| compound | space group | case | method | result |
|---|---|---|---|---|
| Ta5Nb2C7 | R-3m | - | rev-vdW-DF2 | density of states within about 0.4 eV of the Fermi level 0.328 states/eV per atom |
| TaSn3S8 | P-3m1 | Se substituting for S (site 4 of 4), 1 in 24 | r²SCAN+D3(BJ) | density of states within about 0.4 eV of the Fermi level 0.176 states/eV per atom |
| Y7Pd2Se2 | Imm2, No. 44 | - | MVS | density of states within about 0.4 eV of the Fermi level 0.779 states/eV per atom |
| MnAl6 | Cmcm, No. 63 | - | HSE06 | density of states within about 0.4 eV of the Fermi level 0.213 states/eV per atom |
| Cr4TiSe8 | P-3m1, No. 164 | Bi substitutional on Se (Bi_Se) (4-fold site), 1 in 16 | GGA-PBEsol | density of states within about 0.4 eV of the Fermi level 0.488 states/eV per atom; spin polarisation near the Fermi level 28.62 %; net spin moment of the cell 21.21 μB; largest spin moment on one atom 2.743 μB |
| Y5Pt2Ag | Fmmm, No. 69 | Ir substitutional on Pt (Ir_Pt), 1 in 8 | OFR2 | density of states within about 0.4 eV of the Fermi level 0.983 states/eV per atom |
| Pd2Bi | P-62m, No. 189 | Ni substitutional on Pd (Ni_Pd) (13-fold site), 1 in 18 | GGA-PBEsol | density of states within about 0.4 eV of the Fermi level 0.492 states/eV per atom |
| Ca5Sn2Sb | I4/mcm, No. 140 | neutral O at an interstitial site (O_i), 32-atom cell | r²SCAN | density of states within about 0.4 eV of the Fermi level 0.247 states/eV per atom |